Simulation summary

| Crystal | System | Functional | Remark | Fermi-referenced Ta 4f7/2 XPS binding energy calibrated to a single measured peak [eV] |
|---|---|---|---|---|
| clean c-TaN(100) with a distorted structure | surface Ta atom (bonded to H and 5 N, and to Si of the adsorbate; 0.4 Å below the adsorbate-free surface's top heavy atom) beside reacted SiH3(NiPr2) (split into C6H16NSi (on N and Ta) and H (on Ta)), coverage 0.65 per nm² | PBEsol ΔSCF on r²SCAN+rVV10 geometries | its lab check passed, but had no case like this; the thin slab distorts; the surface is metastable, as it has a lower form; the slab is probably too thin, so it may be 0.4 eV off; its calibration, in a metal, may not carry over; other products may be lower | 23.47 |